First-principles data

Pt4BaSi4, (100) film, thickness ≈ 13 Å, indices referred to the ordered cell, Cu substituted for the outermost Pt
functional: DFT-PBEsol
density of states within about 0.2 eV of the Fermi level: 0.285 states/eV per atom

strontium orthostannate [Cmce], copper-for-tin substitution, 1 of 4 replaced
functional: DFT-PBEsol
substitution energy: 5.05 eV